First-principles data

According to AM05, VNbO₄ (Cmmm) has a net magnetic moment μ of 0.31 Bohr magnetons per atom.
According to LDA, Fe2PtNi (Pmmm) (+2% biaxial strain in the (001) plane) has a net magnetic moment μ of 1.57 Bohr magnetons per atom.
According to LDA, CoNi₂Al₃ (P4/mmm) (+1% isotropic strain within the (001) plane) has a net magnetic moment μ of 0.03 Bohr magnetons per atom.
At the HSE level, V₂STe₂ (P6̄m2) (FM ordering) shows a net magnetic moment μ of 0.21 Bohr magnetons per atom.